DFT results

1. (010) monoclinic ZnLa2Si surface (space group P21/m), film thickness 6.2 Å: HSE06 work function Φ 2.9 eV
2. (111) cubic SnIn3 surface (space group Pm-3m), film thickness 8.1 Å: HISS (remark: doubtful) work function Φ 4.0 eV
3. WPd3 (space group I4/mmm), (100) surface, 5.8 Å film: r2SCAN work function Φ 4.8 eV
4. (110) orthorhombic Ag2CaTeSe4 surface (space group Imma), film thickness 14.1 Å: r2SCAN+rVV10 work function Φ 4.9 eV
5. (010) orthorhombic NiVGe surface (space group Pnma), film thickness 5.4 Å: r2SCAN work function Φ 4.5 eV
6. Sc5Co4Ga (space group P4/mmm), (110) surface, 6.6 Å film: HSEsol work function Φ 4.1 eV
7. (11-20) hexagonal ZnCuLa2Si2 surface (space group P-6m2), film thickness 6.2 Å: AM05 work function Φ 3.1 eV
8. (010) monoclinic Sc6GeSe2S3 surface (space group C2/m), film thickness 11.2 Å: HSEsol work function Φ 3.0 eV